{"formula": "Cu2ZnSiTe2Se2", "sg": "No. 42", "xc": "HSE06 with spin–orbit coupling", "undoped Seebeck coefficient with scattering by density of states (600 K) [μV/K]": -549, "undoped Seebeck coefficient with scattering by density of states (900 K) [μV/K]": -426}
{"formula": "W2MoS6", "sg": "No. 156", "xc": "r2SCAN with spin–orbit coupling", "remark": "The undoped crystal's own electrons and holes change the coefficient by 10 μV/K or more up to 10¹⁸ per cm³ at 900 K, and the second set's often at heavier doping and lower temperature too. Those values hang on the gap, and on giving electrons and holes the same relaxation time. r2SCAN usually makes a gap too narrow. HSE06 gives these bands a gap of 1.35 eV", "undoped Seebeck coefficient with scattering by density of states (600 K) [μV/K]": 268, "undoped Seebeck coefficient with scattering by density of states (900 K) [μV/K]": 300}